hybrid DFT (HSE06) gives BaSrCaRuO6 (F-43m) (remark: not the ground state; doubtful: the cell and its end members may not have kept one structure) an enthalpy of mixing ΔH_mix from the Fm-3m end members Ba2CaRuO6 and Sr2CaRuO6 of 3.201 meV per atom.